First-principles data

formula & symmetry & theory & result \\
\hline
NbIBr$_{3}$ & C2/m & r2SCAN & heat of formation -0.96 eV per atom \\
CoB$_{2}$O$_{4}$ & I$\bar{4}$2d & r2SCAN+U & heat of formation -2.05 eV per atom \\
Li3BN2 & P42/mnm & r2SCANh & calculated band gap 4.71 eV \\
Mg4Fe3O7 & R3 & r2SCAN+rVV10 & conduction band edge spin splitting 0.00 eV \\
NiAsO$_{4}$ & P3$_{1}$21 & r2SCAN+U & mass per unit volume 3.99 g/cm³; formation energy ΔE$_{cp}$ relative to the most competing phases 190 meV atom⁻¹ \\
RbAc2AgPo4 & Cmcm & r2SCAN+rVV10 & mass per unit volume 7.55 g/cm³; formation energy ΔE$_{cp}$ relative to the most competing phases 45 meV atom⁻¹; cohesive energy 3.92 eV per atom \\
Na$_{2}$C$_{2}$O$_{5}$ & C2 & HSE06 & magnetic moment per atom 0.00 Bohr magnetons per atom \\
WMoTe4 & P-6m2 & r2SCAN & O$_{2}$ uptake by weight in the first reaction step 5.5 % \\
RhPtGa & Pnma & r2SCAN & reaction energy for loss of gallium as a solid 1.52 eV per atom \\
KCr$_{5}$Te$_{8}$ & C2/m & r2SCAN & mass per unit volume 5.67 g/cm³; formation energy ΔE$_{cp}$ relative to the most competing phases -4 meV atom⁻¹; cohesive energy 3.17 eV per atom; DOS(E$_{F}$) 0.20 per eV per atom \\
YCuMn2O6 & Pmn21 & r2SCAN & volume per atom 10.1 Å³ per atom \\
Li$_{3}$Ni$_{2}$Ga$_{3}$ & I$\bar{4}$2d & PBE & heat of formation -0.36 eV per atom \\